hydroxyl-covered monoclinic ZrO2(-111) with a bridging OH density of 4.5 × 10¹⁴ cm⁻², C atom (bonded to H and 2 C; one of 3 alike) of intact adsorbed HfCp(NMe2)3, surface coverage 0.75 nm⁻²
functional: r²SCAN+rVV10
remark: partly dissociated, with a bond stretched by over 18%; at best metastable, as a reacted form is lower; a bond of the surface opens
r(C-H): 1.08 angstrom
lower end of the C–C bond-length range: 1.40 angstrom
longest C–C bond length: 1.42 angstrom
vertical offset Δz from the highest non-H atom of the pre-adsorption surface: 2.5 angstrom

clean Cu(111), C atom (in C2H6N; bonded to 3 H and N; one of 2 alike) of reacted Sn(NMe2)4 (split into C6H18N3Sn (on Cu) and C2H6N (on Cu)), surface coverage 0.67 nm⁻²
functional: r²SCAN+rVV10
remark: other products may be lower
r(C-H): 1.10 angstrom
r(C-N): 1.46 angstrom
vertical offset Δz from the highest non-H atom of the pre-adsorption surface: 2.6 angstrom

bare β-Si3N4(0001), C atom (bonded to 3 H and C; C-C 1.53 Å) of intact adsorbed Ru(EtCp)2, coverage 0.67 per nm²
functional: r²SCAN+rVV10
remark: the surface is metastable, as it has a lower form; partly dissociated, with a bond stretched by over 18%
r(C-H): 1.09 angstrom
vertical offset Δz from the highest non-H atom of the pre-adsorption surface: 3.0 angstrom

bare GaAs (110) substrate, C atom (bonded to H and 2 C) of intact adsorbed hexafluoroacetylacetone (enol), surface coverage 0.74 nm⁻²
functional: r²SCAN+rVV10
r(C-H): 1.08 angstrom
lower end of the C–C bond-length range: 1.35 angstrom
longest C–C bond length: 1.49 angstrom
vertical offset Δz from the highest non-H atom of the pre-adsorption surface: 2.4 angstrom